formula, symmetry, case, method, computed lowest direct bandgap [eV], energy difference ΔE with respect to the unstrained lattice [meV/atom], "average in-plane normal stress (+ tensile, − compressive) [GPa]"
lanthanum yttrium oxide (LaYO₄), "P1, no. 1", +3% isotropic strain within the (010) plane, DFT-HSE06, 4.721, 13.88, 4.913